Task: estimate the PW6B95-D3(BJ)//ωB97X-D3(BJ) result for the gas-phase reaction Al(CH3CH(CH3)O)(CH3)2 + Si(NH2)4 → Al(NHSi(NH2)3)(CH3CH(CH3)O)(CH3) + CH4 (second reactant: a molecular model of an amino group; surface modeled: silicon nitride) (remark: not checked against measurements).
Answer: enthalpic barrier at 298 K from infinitely separated reactants along the singlet reaction path 9.6 kJ/mol

Q: What does r2SCAN molecular dynamics give for one impact of a neutral 48 eV Ar atom on graphite (0001) (incident along the normal, aimed at a point 0.1 Å from the middle of the widest gap between the top atoms, on a line that passes 1.32 Å from C at the top and 1.36 Å from C at the top, slab at 0 K, depths below the host's highest atom, negative above it) (remark: one trajectory, not a mean)?
A: The potential energy change at 57 fs is 26.76 eV, the potential energy change at 74.9 fs is 22.56 eV, the potential energy change at 86.1 fs is 21.81 eV, the potential energy change at 96.7 fs is 23.40 eV, the potential energy change at 107.6 fs is 23.79 eV and the potential energy change at 149.7 fs is 14.52 eV.

Q: What does r2SCAN+rVV10//rev-vdW-DF2 give for the reaction Ti(N(CH3)2)2(NH)Cl* → Ti(N(CH3)2)2(HCl)N* on N/Ti-terminated TiN(100) (remark: this method puts whole depositions too far uphill)?
A: The surface reaction energy ΔE, each adsorbate in its own cell is 5.54 eV.

Q: What does DD-PBE0 on HSE06 geometries give for vanadium in an interstitial position in diamond cubic silicon (charge +1, spin 2, about D2d symmetry, nucleus: Si with 4 Si at 2.35 to 2.36 Å, 5.95 Å from the atom with the most spin, mean of 8 alike) (remark: the ground state is unsure)?
A: The atomic spin population (Voronoi partitioning) is 0.010 electrons.